First-principles data

When O_i near the o-HfO₂(100)/a-SiO₂ interface (1.3 Å into the amorphous SiO2 from interface 1, bonded to 1 O + 1 Si at charge 0, bonded to 1 Hf + 1 Si at charge -2) is calculated with HSE06 hybrid DFT (remark: one site in one model; a metastable level; this method missed its lab check; includes rebonding), the vertical level above valence band of orthorhombic HfO2 (charge -1 to -2) is 3.93 eV, the E_rel (q: -1 → -2, after the vertical transition) is 2.40 eV and the ΔQ (-1/-2) is 6.1 amu^½ Å.